{"compound": "CHf6N5", "space_group": "Cmmm", "system": "(0 1 0) facet, 13.6-Å-thick slab", "method": "HSE06", "workfunction [eV]": 1.96}
{"compound": "IrRhGe4", "space_group": "I41/amd", "system": "(110) surface, 8.3 Å film", "method": "HSE12+SOC", "workfunction [eV]": 4.70}
{"compound": "Ag2GaSr2", "space_group": "C2/c", "system": "(1 0 0) facet, 10.0-Å-thick slab", "method": "optB88-vdW", "workfunction [eV]": 1.69}
{"compound": "CMoW", "space_group": "Pca21", "system": "(1 0 0) facet, 12.1-Å-thick slab", "method": "BLYP", "workfunction [eV]": 3.98}
{"compound": "alpha-tungsten monoboride", "system": "(1 0 0) facet, 4.7-Å-thick slab", "method": "HSEsol", "workfunction [eV]": 4.63}
{"compound": "Fe2NiPt", "space_group": "R-3m", "system": "(11-20) facet, 5.2-Å-thick slab", "method": "HSE06", "workfunction [eV]": 4.31}
{"compound": "Al4CoCu5", "space_group": "C2/m", "system": "(0 1 0) facet, 5.9-Å-thick slab", "method": "HSE06", "remark": "doubtful", "workfunction [eV]": 4.51}
{"compound": "AsCoHfZr", "system": "(100) surface slab, slab thickness of about 10 Å, indexed in the ordered cell, As atoms nearest the surface replaced with P", "method": "HSE06", "remark": "doubtful", "workfunction [eV]": 4.16}
{"compound": "AuHfN", "space_group": "Pmmn", "system": "(1 0 0) facet, 9.2-Å-thick slab", "method": "LDA", "workfunction [eV]": 4.29}
{"compound": "K2CuO2", "system": "(110) film, about 11 Å thick (on the ordered crystal's own axes), with Hg for the outermost Cu", "method": "PBEsol", "workfunction [eV]": 3.79}
{"compound": "AsSnTe3", "system": "Pb_As center in a sheet, 1/7 substitution", "method": "r²SCAN+SOC", "remark": "doubtful: the cells may differ in a second way, such as a distortion that only some of them made, so their differences needn't come from the stated change", "workfunction [eV]": 4.98}
{"compound": "GeHgSb2", "space_group": "I-42d", "system": "(1 1 0) facet, 6.7-Å-thick slab", "method": "GAM", "workfunction [eV]": 4.58}
{"compound": "CoIr", "space_group": "P-3m1", "system": "(10-10) facet, 4.6-Å-thick slab", "method": "r2SCAN", "remark": "doubtful", "workfunction [eV]": 5.15}
{"compound": "HfP2Y", "space_group": "R-3m", "system": "(11-20) facet, 7.6-Å-thick slab", "method": "mBEEF", "workfunction [eV]": 3.74}
{"compound": "Ba3Cu2O5", "system": "(010) surface slab, slab thickness of about 8 Å, indexed in the ordered cell, Ba atoms nearest the surface replaced with Pb", "method": "SOGGA", "workfunction [eV]": 3.62}
{"compound": "Ir2MgNb2", "space_group": "P4/mbm", "system": "(1 0 0) facet, 15.3-Å-thick slab", "method": "r²SCAN+SOC", "workfunction [eV]": 4.20}
{"compound": "Au8In", "space_group": "C2/m", "system": "(100) surface, 17.2 Å film", "method": "LDA", "workfunction [eV]": 5.01}
{"compound": "AsNiZn", "space_group": "P4/nmm", "system": "(0 0 1) facet, 11.0-Å-thick slab", "method": "LDA", "workfunction [eV]": 4.74}
{"compound": "MgPtPd4", "space_group": "Cmmm", "system": "(010) surface, 5.8 Å film", "method": "r²SCAN+SOC", "workfunction [eV]": 4.99}
{"compound": "Pt4AuSn", "space_group": "P21/m", "system": "(001) surface, 13.8 Å film", "method": "PBEsol", "workfunction [eV]": 5.13}
{"compound": "GaIn5Y6", "space_group": "Cmmm", "system": "(1 0 0) facet, 7.8-Å-thick slab", "method": "LDA", "workfunction [eV]": 4.00}
{"compound": "CN3Ti3V", "space_group": "R3m", "system": "(11-20) facet, 5.9-Å-thick slab", "method": "PBEsol", "workfunction [eV]": 3.65}
{"compound": "GeHgRb2Se4", "system": "(001) surface slab, thickness ≈ 14 Å, indices referred to the ordered cell", "method": "r2SCAN", "workfunction [eV]": 5.44}
{"compound": "AuAg5", "space_group": "P4/mmm", "system": "(110) surface, 8.1 Å film", "method": "HSE06", "workfunction [eV]": 4.11}